DFT-HSE06 gives C$_{3}$N$_{6}$Y$_{2}$ (#12) (under biaxial strain of -2.4% in the (001) plane) a computed bandgap energy of 3.50 eV.